Computed values

[rev-vdW-DF2] bare Ti(0001), ordered monolayer of the amine C4H11N (R-NH2 → RNH2*, R = butyl), 4.49 molecules per nm², 1 per cell (remark: this kind of calculation missed its lab check; r2SCAN+rVV10's magnetism here may be an artefact; such tilts were far too large; without spin, though the layer may be magnetic): chain tilt angle from the surface normal = 24 deg
[r²SCAN] monoclinic HfO2, Si_Hf-Vac_Hf, charge -3, C1 symmetry, local vibrational mode: the highest of 3, mainly a stretch of O-Si (remark: its lab check passed, but had no case like this): ²⁸Si→³⁰Si isotope shift of the harmonic frequency for the defect's Si atom = -12.8 cm^-1, harmonic wavenumber shift Δν for ¹⁸O-for-¹⁶O substitution at one oxygen atom 1.58 Å from the defect's silicon = -26.8 cm^-1
[HSE06-D3(BJ) on r2SCAN+rVV10 geometries] a 5-layer stack of InSe in AbbA BccB AbbA BccB CaaC stacking, sites lettered from the bottom, anions in capitals (remark: not checked against measurements): potential step ΔV (upper minus lower vacuum) = 1.3 mV, 2D electric polarization along the upward surface normal = 0.012 pC/m
[LDA on r2SCAN+rVV10 geometries] a free-standing (110) film of 6 cation layers cut from rutile (P42/mnm) TiO2, 2×1 cell, bare, doped with 2 Lu for Ti and 1 O vacancy per 38 Å² cell, dopants in the middle layers (remark: not checked against measurements): solution energy (taking up bixbyite Lu2O3 and giving off rutile TiO2) = 1.138 eV per Lu, absolute value of the change in the vacuum potential jump on dopant incorporation = 0.83 eV
[HSE] O interstitial near the amorphous HfO2/amorphous In3GaZn2O8 interface, z = 5.1 Å into a-HfO2 (z = 0 at interface 1), bonding neighbors: q = +2, 3 Hf + 1 O, and q = -2, 3 Hf (remark: one site in one model; the defect moves or rebonds away from this site; a charge may be bound only by the small cell; this method missed its lab check): A_iso(17O) of the atom with the highest spin population, q = +1 = -36.4 MHz
[r²SCAN] CMo (No. 187), Si dissolved, chemical potentials bounded by the elemental phases or spontaneous vacancy formation, competing compounds not considered (remark: not checked against measurements): Mo-rich equilibrium activation enthalpy of interstitial diffusion, with its most stable site as the zero of energy = 4.18 eV, C-rich equilibrium activation enthalpy of interstitial diffusion, with its most stable site as the zero of energy = 3.76 eV
[HSE06 on r2SCAN geometries] AlCV2 (No. 194), nickel interstitial migration (remark: not checked against measurements; a hybrid on so coarse a k-mesh is unreliable in a metal): in-plane migration barrier, (001) plane = 0.80 eV
[r²SCAN] AlN, C_N-S_N, lowest formation energy configuration for each q (remark: not checked against measurements): Ω_rel for q = +1 with E_F at the valence-band maximum = 15.8 Å³, relaxation volume at charge +1, Fermi level at the bottom of the conduction band = 22.5 Å³, slope of defect formation energy vs. (001) biaxial tensile strain, charge state +1, Fermi level at VBM = -269 meV/%, lowest slope of formation energy vs. tensile strain among defect orientations, uniaxial stress along [100], charge +1, Fermi level at the valence band maximum = -103 meV/%, max ∂E_form/∂ε for [100] uniaxial stress, tension positive, maximum taken over orientations, charge state q = +1, ε_F = VBM = -92 meV/%
[r2SCAN+rVV10] hydroxylated wurtzite ZnO(0001), with 5.6 bridging OH per nm², Cl atom (bonded to Zn of the surface) of the adsorbed product of the step O-SnCl3* + H2O → O-SnCl2(OH)* + HCl (earlier: SnCl4 binds at O-H and loses Cl as HCl), coverage 0.92 per nm² (remark: the slab has an unscreened polarization field; the product may have lower forms): length of the Cl-Zn bond to the substrate = 2.29 Å, Δz above the uppermost heavy atom of the adsorbate-free surface = 1.0 Å
[rev-vdW-DF2] Ru(0001) covered by a quarter monolayer of hcp-hollow O in a (2×2) structure, band of the symmetric Ru-O stretch of O bonded to Al and three Ru (one mode per cell) at the reacting site after the step AlMe3 → AlMe2* + Me*, computational cell 1.0 nm² in area (remark: not checked against measurements; the product may have lower forms): absolute IR intensity A per cell (E-field perpendicular to the surface) = 0.8 km/mol
[LAK on r2SCAN geometries] amorphous In-Ga-Zn-O (In:Ga:Zn = 2:1:1), In atom (bonded to 6 O; 3.62 Å from the defect) at an O vacancy with one H 2.2 Å away (charge -1; as H on metal; the missing O was bonded to 1 In and 2 Ga; the metals nearest to the vacant site are Ga at 1.0 Å, Ga at 1.8 Å, In at 2.7 Å, In at 3.0 Å and Zn at 3.4 Å) (remark: such values missed their lab check, which had only other elements; a learned potential made the glass; metals trap two of the electrons, and in HSE06 such forms are almost never as stable as charge +1): C_Q (e²qQ/h) of ¹¹⁵In = -191 MHz
[optB88-vdW//rev-vdW-DF2] surface step Si2H6* + F* → SiH3SiH2* + HF* on the Si-terminated TaSi2(10-12) surface carrying 15.7 preadsorbed F per nm², slab area 1.53 × 10⁻¹⁴ cm² per cell (remark: not checked against measurements; the surface itself rearranges; the layer rearranges into a lower form than its reference; it may split as it lands; the layer rearranges into a higher form than its reference, and a lower one may exist; an adsorbed state may be short-lived; the layer has a lower arrangement that the search missed; the search may have missed a lower arrangement of the layer; may include a further rebuilding of the surface): reaction energy with each species adsorbed separately = 1.48 eV
[ωB97M-V/SMD//B3LYP-D4 with no outer waters] [Ru(C3H2O4)(OH)(H2O)4]⁻ anion in water, octahedral, singlet, ligand bound by 1 carboxyl O; ligand, in any protonation state: malonate: highest occupied orbital eigenvalue ε_H = -7.250 eV, E_LUMO (possibly a diffuse state) = 0.673 eV, ΔE_solv (continuum model) = -380.5 kJ mol⁻¹, electric dipole moment μ (centre-of-mass origin) = 19.18 D
[rev-vdW-DF2] OOH adsorbed on Ir(111) with an O precoverage of 9.7 nm⁻², slab area 1.03 × 10⁻¹⁴ cm² per cell (remark: the layer rearranges into a higher form than its reference, and a lower one may exist; the search may have missed a lower arrangement of the layer): shortest adsorbate-to-substrate O–Ir bond distance = 1.98 Å, d_O–O of the adsorbed species = 1.44 Å, intra-adsorbate O–H bond length = 0.98 Å
[HSE06 on r2SCAN geometries] amorphous In-Ga-Zn-O (In:Ga:Zn = 1:2:1), Ga atom (neighbours O at 1.83, 1.84 and 1.89 Å; H at 1.63 Å; nearest metal In at 2.94 Å; 1.63 Å from the defect) at an O vacancy holding one H (charge 0; as H on metal; the missing O was bonded to 2 In and 1 Ga; nearest metals Ga at 2.0 Å, In at 2.1 Å, In at 2.2 Å, In at 3.2 Å and Zn at 3.3 Å) (remark: a learned potential made the glass; it may ionize in a larger cell; this form is never the stable one in HSE06): s-orbital spin population in the atom's PAW sphere = 0.021 electrons, α minus β p-electron population in the atom's PAW sphere = 0.029 electrons, net spin of d character in the atom's projector augmented-wave sphere = 0.004 electrons
[LAK on r2SCAN geometries] silicon-doped cubic BN (space group F-43m), 1.56% N-site substitution, 1.3×10²¹ cm⁻³, ordered doping, neutral 3m-symmetry centers, lattice parameters constrained to undoped r2SCAN values, excluding spin-orbit coupling (remark: not checked against measurements; another form is close in energy, and other methods may prefer it): root-mean-square matrix element for hole scattering by dopants, multiplied by the cell volume, at wavevector transfer 0.75 Å⁻¹ and 0.30 eV from the band edge = 16 eV Å³